DFT results

Calculations on the Si–vacancy complex (Si_B–v_N) in c-boron nitride (charge -1, spin 1/2, about C1 symmetry, nucleus: B with 4 N at 1.55 to 1.57 Å, 2.48 Å from the atom with the most spin) with r²SCAN on HSE06 geometries yield a CQ(¹¹B) of -0.14 MHz and a Voronoi spin population of the atom of 0.016 electrons.